Simulation summary

Crystal; Symmetry; Case; Theory; Remark; Result
In3Ga2P4Sb; Cm; +1.5% shear strain between [100] and [010]; DFT (PBEsol); -; "energy relative to the unstrained cell 0.476 meV/atom; shear stress 0.410 GPa"
Sn3Ge5; P-4m2, No. 115; biaxially strained by -0.75% in the (110) plane; HISS; -; "energy relative to the unstrained cell 1.146 meV/atom; mean in-plane stress, positive in tension -0.929 GPa"
Ge2STe; Cm, No. 8; biaxially strained by +1% in the (001) plane; r2SCAN meta-GGA; doubtful: it relaxed to a cell whose proportions differ from the given one's by over 8%; "energy relative to the unstrained cell 0.761 meV/atom; mean in-plane stress, positive in tension 0.475 GPa"
SrMg3SnN4; Cm; +2.25% biaxial strain in the (001) plane; rMS-RPBEl; -; "energy relative to the unstrained cell 6.144 meV/atom; mean in-plane stress, positive in tension 3.061 GPa"
K2TlAsCl6; R3, No. 146; biaxially strained by +0.8% in the (11-20) plane; r2SCAN meta-GGA; -; "energy relative to the unstrained cell 0.242 meV/atom; mean in-plane stress, positive in tension 0.153 GPa"
InGaZnO4; R3m; -3% uniaxial strain along [11-20]; r2SCAN meta-GGA; -; "energy relative to the unstrained cell 5.805 meV/atom; uniaxial stress, positive in tension -5.383 GPa"
Sc2GaN3; I4/mmm, No. 139; biaxially strained by -1% in the (001) plane; DFT (PBEsol); -; "energy relative to the unstrained cell 2.713 meV/atom; mean in-plane stress, positive in tension -4.177 GPa"
Ti3Si4C7; R3m, No. 160; biaxially strained by +1% in the (10-10) plane; BEEF-vdW; -; "energy relative to the unstrained cell 2.847 meV/atom; mean in-plane stress, positive in tension 3.950 GPa"
tetragonal perovskite potassium niobate; -; -3% uniaxial strain parallel to [001]; PET-MAD-S 1.6 (machine-learned potential); -; "energy relative to the unstrained cell 3.763 meV/atom; uniaxial stress, positive in tension -3.487 GPa"
B3As2Sb; I-4m2, No. 119; under +6.75% shear between [001] and [110]; PET-OMAD-S (machine-learned potential); -; "energy relative to the unstrained cell 23.32 meV/atom; shear stress 7.467 GPa"
CdZnGeSe4; I-4, No. 82; -2.4% uniaxial strain parallel to [100]; DFT (PBEsol); -; "energy relative to the unstrained cell 1.257 meV/atom; uniaxial stress, positive in tension -0.647 GPa"
In5PAs4; I-4m2; +1.2% biaxial strain in the (001) plane; DFT-LDA; -; "energy relative to the unstrained cell 1.869 meV/atom; mean in-plane stress, positive in tension 0.921 GPa"
rock-salt aluminum nitride; -; biaxially strained by +1% in the (001) plane; PET-OMat-S (machine-learned potential); -; "energy relative to the unstrained cell 2.107 meV/atom; mean in-plane stress, positive in tension 3.924 GPa"
Mg2YSi2; P4/mmm, No. 123; +1.6% biaxial strain in (001), no Poisson relaxation; PET-OMAD-S (machine-learned potential); -; "energy relative to the unstrained cell 5.185 meV/atom; mean in-plane stress, positive in tension 2.519 GPa"
scandium niobate (ScNbO4); C2/m, No. 12; +2.4% biaxial strain in (001), no Poisson relaxation; DFT (PBEsol); -; "energy relative to the unstrained cell 18.46 meV/atom; mean in-plane stress, positive in tension 8.468 GPa"
CuGaSeTe; I212121, No. 24; biaxially strained by +0.8% in the (100) plane; PET-OMat-S+D3(BJ) (machine-learned potential); -; "energy relative to the unstrained cell 0.573 meV/atom; mean in-plane stress, positive in tension 0.490 GPa"
4H-germanium; -; biaxially strained by +1.2% in the (11-20) plane; Tersoff (force field); -; "energy relative to the unstrained cell 3.485 meV/atom; mean in-plane stress, positive in tension 2.011 GPa"
SnWMoS6; Cm, No. 8; +1% uniaxial strain parallel to [010]; rVV10; -; "energy relative to the unstrained cell 0.992 meV/atom; uniaxial stress, positive in tension 1.534 GPa"
Zn2Hg2SeTe3; P3m1, No. 156; biaxially strained by -2.4% in the (10-10) plane; SG4; -; "energy relative to the unstrained cell 8.060 meV/atom; mean in-plane stress, positive in tension -1.794 GPa"
In3GaN4; I-42m; +1% biaxial strain in the (001) plane; PET-MAD-S 1.6 (machine-learned potential); -; "energy relative to the unstrained cell 1.391 meV/atom; mean in-plane stress, positive in tension 1.524 GPa"
Ga3AlP2As2; R3m, No. 160; biaxially strained by +1% in the (11-20) plane; r2SCAN+D3(BJ)-ATM; -; "energy relative to the unstrained cell 2.379 meV/atom; mean in-plane stress, positive in tension 1.768 GPa"
YAgSSe; Cmm2, No. 35; +1.5% uniaxial strain parallel to [010]; DFT (PBEsol); -; "energy relative to the unstrained cell 1.352 meV/atom; uniaxial stress, positive in tension 1.297 GPa"
Sr2AsCl; R-3m, No. 166; biaxially strained by +2% in the (0001) plane; r2SCAN meta-GGA; -; "energy relative to the unstrained cell 5.211 meV/atom; mean in-plane stress, positive in tension 1.304 GPa"
InAl5AsSb5; P3m1, No. 156; biaxially strained by -1.5% in the (11-20) plane; r2SCAN meta-GGA; -; "energy relative to the unstrained cell 4.859 meV/atom; mean in-plane stress, positive in tension -1.791 GPa"